Computed values

crystal  system  method  remark  energy of the transition state relative to the neutral passivated site alone and an electron at the conduction edge of 4H-SiC [eV]  energy of the final state relative to the neutral passivated site alone and an electron at the conduction edge of 4H-SiC [eV]
Si dangling bond bonded to three C atoms near the interface between nitrided SiO2 and the polar faces of 4H-SiC  0.7 Å into the 4H-SiC from interface 1, the Si face, (0001), of 4H-SiC against nitrided SiO2, total charge -1, reaction: Si-H → bare Si + H in a nearby bond  HISS  one path at one site in one model; the same calculation in HSE06 missed its lab check  4.30  4.26